Computed values

compound, symmetry, case, functional, remark, result
monoclinic HfO2, P21/c, "C on O's site next to a vacancy of O, charge +1, spin 1/2, on the O site with 4 Hf at a mean 2.20 Å and the O site with 3 Hf at a mean 2.08 Å, about C1 symmetry, nucleus: O with 4 Hf at 2.13 to 2.31 Å, 2.65 Å from the atom with the most spin", HSE06 hybrid DFT, this charge is never the stable one, ¹⁷O isotropic hyperfine coupling constant -31.0 MHz; anisotropic ¹⁷O hyperfine coupling constant b (A∥ = a + 2b) -10.8 MHz; N↑ − N↓ in the atom's Voronoi cell 0.068 electrons; Ns↑ − Ns↓ in the atom's PAW sphere 0.004 electrons; atomic p spin population ρp (PAW sphere) 0.053 electrons
low quartz (O2Si), -, "arsenic–phosphorus defect pair (As_Si–P_Si), charge +1, spin 1/2, about C1 symmetry, nucleus: O with 1 Si at 1.65 Å and 1 As at 1.72 Å, 1.72 Å from the atom with the most spin", PBEsol on HSE06 geometries, this charge is never the stable one, ¹⁷O isotropic hyperfine coupling constant -50.9 MHz; anisotropic ¹⁷O hyperfine coupling constant b (A∥ = a + 2b) -9.42 MHz; eQV_zz/h at the ¹⁷O nucleus -7.78 MHz; N↑ − N↓ in the atom's Voronoi cell 0.053 electrons
InGaZnO4, P2/m, "Sb on Ga's site, Ga and Zn ordered in rows, charge +1, spin 1/2, about Cs symmetry, nucleus: O with 1 Ga at 1.88 Å, 1 Sb at 2.02 Å and 1 Zn at 2.03 Å, 2.02 Å from the atom with the most spin, mean of 2 alike", DD-PBE0 on HSE06 geometries, this charge is never the stable one, ¹⁷O isotropic hyperfine coupling constant -178 MHz; anisotropic ¹⁷O hyperfine coupling constant b (A∥ = a + 2b) -22.3 MHz; eQV_zz/h at the ¹⁷O nucleus 5.36 MHz; N↑ − N↓ in the atom's Voronoi cell 0.149 electrons
c-In2O3, -, "substitutional chromium impurity at the indium site (Cr_In), charge 0, spin 3/2, on the In site with 6 O at a mean 2.18 Å, about S6 symmetry, nucleus: O with 1 Cr at 2.05 Å and 3 In at 2.16 to 2.23 Å, 2.05 Å from the atom with the most spin, mean of 6 alike", DD-PBE0 on HSE06 geometries, -, ¹⁷O isotropic hyperfine coupling constant 2.37 MHz; anisotropic ¹⁷O hyperfine coupling constant b (A∥ = a + 2b) 1.15 MHz; eQV_zz/h at the ¹⁷O nucleus 1.55 MHz; N↑ − N↓ in the atom's Voronoi cell 0.005 electrons
m-O2Zr, -, "carbon–vacancy defect pair (C_O–V_O), charge -1, spin 1/2, on the O site with 4 Zr at a mean 2.21 Å and the O site with 3 Zr at a mean 2.09 Å, about C1 symmetry, nucleus: O with 3 Zr at 2.04 to 2.16 Å, 3.79 Å from the atom with the most spin", PBEsol on HSE06 geometries, -, ¹⁷O isotropic hyperfine coupling constant -5.06 MHz; anisotropic ¹⁷O hyperfine coupling constant b (A∥ = a + 2b) -1.45 MHz; eQV_zz/h at the ¹⁷O nucleus 0.69 MHz; N↑ − N↓ in the atom's Voronoi cell 0.031 electrons
wurtzite ZnO, P63mc, "Mn on Zn's site, charge +2, spin 3/2, about Cs symmetry, nucleus: O with 1 Mn at 1.77 Å and 3 Zn at 2.13 to 2.15 Å, 1.77 Å from the atom with the most spin", r²SCAN on HSE06 geometries, in a test radical the isotropic part was over 25% off the all-electron value, ¹⁷O isotropic hyperfine coupling constant -5.21 MHz; anisotropic ¹⁷O hyperfine coupling constant b (A∥ = a + 2b) 5.89 MHz
theta-Al2O3, -, "aluminum vacancy (V_Al), charge +2, spin 3/2, on the Al site with 4 O at a mean 1.77 Å, about C1 symmetry, nucleus: O with 3 Al at 1.76 to 1.84 Å, 7.68 Å from the atom with the most spin", r²SCAN on HSE06 geometries, "a lower, rearranged state exists; the state is in doubt; the ground state is unsure; in a test radical the isotropic part was over 25% off the all-electron value", ¹⁷O isotropic hyperfine coupling constant -3.22 MHz; anisotropic ¹⁷O hyperfine coupling constant b (A∥ = a + 2b) -2.33 MHz
diamond cubic Si, Fd-3m, "Zn on Si's site next to interstitial O, charge -1, spin 1/2, about Cs symmetry, nucleus: O with 2 Si at 1.63 Å, part of the defect, 1.63 Å from the atom with the most spin", HSE06 hybrid DFT, -, ¹⁷O isotropic hyperfine coupling constant -36.0 MHz; anisotropic ¹⁷O hyperfine coupling constant b (A∥ = a + 2b) -6.40 MHz; eQV_zz/h at the ¹⁷O nucleus -5.32 MHz; η_EFG 0.32; N↑ − N↓ in the atom's Voronoi cell 0.046 electrons; Ns↑ − Ns↓ in the atom's PAW sphere 0.004 electrons